Calculated properties

We ran PET-OMat-S (machine-learned potential) on a neutral C vacancy (next to 1 Si) in ZrSiC2 in R3m (under +3.6% of biaxial strain in the (0001) plane (on the ordered crystal's own axes), 28-atom cell, from the pure elements) and found that its defect formation energy is 0.72 eV.
We ran SevenNet-0 (machine-learned potential) on a neutral Ga-on-Ti antisite in HfTiGa4 in I-4m2 (24-atom cell, from the pure elements) and found that its defect formation energy is 1.39 eV.
When a neutral gallium vacancy defect (site 1 of 6) in Ga₆P₂AsSb₃ in Pm (24-atom simulation cell, with respect to the elemental phases) is calculated with MACE-MPA-0 (machine-learned potential), the defect formation energy is 1.28 eV.
When neutral silicon on the germanium site in Sn₂GeSiO₈ in P2/m (48-atom simulation cell, with respect to the elemental phases) is calculated with revTPSS (remark: doubtful: it includes the strain energy of another functional's geometry), the defect formation energy is -2.78 eV.